cubic ordered Hf0.5Ti0.5Rh (space group Fm-3m, cubic) by DFT-r2SCAN → states at the Fermi level per eV per atom of its element (Hf 5d) 0.68, states at the Fermi level per eV per atom of its element (Ti 3d) 1.72, states at the Fermi level per eV per atom of its element (Rh 4d) 0.81
triclinic Cl8 Co2 Hg1 K1 (space group P-1, triclinic) by r²SCAN+U+rVV10 → energy above hull 104 meV/atom, density 3.52 g/cm³, formation energy with spin-orbit coupling -1.009 eV/atom
spinel ZnCo2S4 by DFT-r2SCAN → r2SCAN gap without the coupling 0.99 eV
orthorhombic Al1 La2 Rh1 (space group Amm2, orthorhombic) by DFT-r2SCAN (remark: metallic, and in good metals electrons carry most of the heat) → bulk over shear modulus 3.60, longitudinal sound speed 3.43 km/s, transverse sound speed 1.55 km/s, mean sound speed 1.74 km/s, Debye temperature 175 K, minimum lattice thermal conductivity 0.41 W/(m K)
tetragonal Al1 Pd1 Rh1 Zr1 (space group I-4m2, tetragonal) by DFT-r2SCAN → states at the Fermi level per eV per atom of its element (Zr 4d) 0.30, states at the Fermi level per eV per atom of its element (Rh 4d) 0.19, states at the Fermi level per eV per atom of its element (Pd 4d) 0.14, states at the Fermi level per eV per atom of its element (Al 3p) 0.21
monoclinic Ca2 Ge1 Ni2 (space group C2/c, monoclinic) by DFT-r2SCAN → colour CIELAB (L*) 78, colour CIELAB (a*) 0.00, colour CIELAB (b*) 6, colour CIELAB (C*) 6
La2RhPt6B (space group R-3m) by DFT-r2SCAN → interband ε2 (0.5 eV) 61, interband ε2 (0.75 eV) 56, interband ε2 (1 eV) 45, interband ε2 (1.25 eV) 34, interband ε2 (1.5 eV) 21, interband ε2 (2 eV) 23
tetragonal Ge4 Ir1 La2 Pd3 (space group P4mm, tetragonal), iridium-193 Mössbauer spectra by DFT-r2SCAN → isomer shift against Ir metal (Ir) 0.38 mm/s
orthorhombic Fe2 Rh1 (space group Cmmm, orthorhombic) by DFT-r2SCAN → elastic constant (C44) 127 GPa, elastic constant (C55) 127 GPa, elastic constant (C66) 82.6 GPa
monoclinic Ga4 La3 Rh4 (space group C2/m, monoclinic) by DFT-r2SCAN → mean Bader basin volume (La) 22.2 Å³, mean Bader basin volume (Rh) 23.6 Å³, mean Bader basin volume (Ga) 17.3 Å³
tetragonal Al5 Ga8 Zn1 (space group I-4, tetragonal) by DFT-r2SCAN → electrons per atom (filled shells, Zn 3d) 10, band centre from the Fermi level (filled shells, Zn 3d) -7.71 eV, electrons per atom (filled shells, Ga 4s) 1.2, band centre from the Fermi level (filled shells, Ga 4s) -6.09 eV, electrons per atom (filled shells, Ga 4p) 2.1, band centre from the Fermi level (filled shells, Ga 4p) -4.12 eV
CsK2MnCl5 (space group I4/mcm) by r²SCAN+U+rVV10 → Neel temperature 2.4 K, mean field temperature 3.3 K, Curie Weiss temperature -3.3 K, magnon bandwidth 0.34 meV, fastest magnon speed 0.22 km/s, slowest magnon speed 0.18 km/s